At the HSE06 on r2SCAN geometries level, an O atom (bonded to 1 In and 2 Ga; 3.34 Å from the defect) at interstitial H (charge -1; as a hydroxyl; nearest metals Ga at 2.3 Å, Ga at 2.3 Å, Zn at 2.4 Å, Zn at 2.5 Å and In at 3.2 Å) in melt-quenched amorphous InGaZnO4 (quench rate 270 K/ps) (remark: such values missed their lab check; a learned potential made the glass; metals trap two of the electrons, and in HSE06 such forms are almost never as stable as charge +1; includes a lasting rearrangement of the glass) shows a quadrupole coupling C_Q of ¹⁷O of 5.68 MHz.